Computed values

HSE06 on r2SCAN geometries run on amorphous In-Ga-Zn oxide (In:Ga:Zn = 1:3:6), Zn atom (bonded to 4 O at 1.95 to 2.04 Å), defect-free, quenched sample 6 (remark: such values missed their lab check; a learned potential made the glass) finished: ⁶⁷Zn quadrupole coupling C_Q (eQV_zz/h) = 19.3 MHz
HSE06 on r2SCAN geometries run on amorphous indium-zinc oxide (1:1 In:Zn), Zn atom (bonded to 3 O; to 4 O without the defect; 2.35 Å from the defect) at an O vacancy (charge 0; the missing O was bonded to 1 In and 3 Zn; nearest metals In at 1.9 Å, Zn at 2.0 Å, Zn at 2.3 Å, Zn at 2.4 Å and In at 2.9 Å) (remark: such values missed their lab check; a learned potential made the glass; it may ionize in a larger cell) finished: ⁶⁷Zn quadrupole coupling C_Q (eQV_zz/h) = 46.4 MHz
HSE06 on r2SCAN geometries run on amorphous In-Ga-Zn oxide (In:Ga:Zn = 2:1:3), Zn atom (bonded to 4 O; 3.90 Å from the defect) at interstitial H (charge +1; as a hydroxyl; nearest metals Ga at 2.5 Å, In at 2.5 Å, Ga at 2.8 Å, Zn at 2.9 Å and In at 2.9 Å) (remark: such values missed their lab check; a learned potential made the glass) finished: ⁶⁷Zn quadrupole coupling C_Q (eQV_zz/h) = 36.6 MHz
DFT-r2SCAN run on amorphous gallium-zinc oxide (1:2 Ga:Zn), Zn atom (bonded to 4 O at 1.92 to 2.10 Å) (the lower in coupling of 2 such), quenched structure 6, no defects (remark: such values missed their lab check; a learned potential made the glass) finished: ⁶⁷Zn quadrupole coupling C_Q (eQV_zz/h) = -12.2 MHz, EFG asymmetry parameter η = 0.82
HSE06 on r2SCAN geometries run on amorphous indium-zinc oxide (1:5 In:Zn), Zn atom (bonded to 4 O; 3.09 Å from the defect) at interstitial H (charge +1; as a hydroxyl; nearest metals Zn at 2.2 Å, Zn at 2.3 Å, Zn at 2.5 Å, Zn at 2.8 Å and Zn at 2.9 Å) (remark: such values missed their lab check; a learned potential made the glass) finished: ⁶⁷Zn quadrupole coupling C_Q (eQV_zz/h) = 23.2 MHz
HSE06 on r2SCAN geometries run on amorphous phase of In-Ga-Zn-O with 1:1:2 cation stoichiometry, Zn atom (bonded to 4 O; 3.94 Å from the defect) at an O vacancy holding one H (charge +1; as H on metal; the missing O was bonded to 1 Ga and 2 Zn; nearest metals Ga at 1.9 Å, Zn at 1.9 Å, Zn at 2.5 Å, Ga at 3.3 Å and Zn at 3.4 Å) (remark: such values missed their lab check; a learned potential made the glass) finished: ⁶⁷Zn quadrupole coupling C_Q (eQV_zz/h) = -27.8 MHz
LAK on r2SCAN geometries run on amorphous In-Ga-Zn oxide (In:Ga:Zn = 5:1:6), Zn atom (bonded to 4 O; 2.49 Å from the defect) at an O vacancy holding two H (charge 0; as one H on metal and a hydroxyl; the missing O was bonded to 2 In and 1 Ga; nearest metals Ga at 1.9 Å, In at 2.3 Å, In at 2.5 Å, Zn at 3.2 Å and Zn at 3.8 Å) (remark: such values missed their lab check; a learned potential made the glass; it may ionize in a larger cell) finished: ⁶⁷Zn quadrupole coupling C_Q (eQV_zz/h) = 25.4 MHz
LAK on r2SCAN geometries run on amorphous indium-zinc oxide (1:3 In:Zn), Zn atom (bonded to 3 O; to 4 O without the defect; 2.67 Å from the defect) at an O vacancy holding one H (charge +1; as H on metal; the missing O was bonded to 4 Zn; nearest metals Zn at 1.9 Å, Zn at 2.0 Å, Zn at 2.1 Å, Zn at 2.7 Å and Zn at 3.4 Å) (remark: such values missed their lab check; a learned potential made the glass; the sign means little, as η is near 1) finished: ⁶⁷Zn quadrupole coupling C_Q (eQV_zz/h) = 52.0 MHz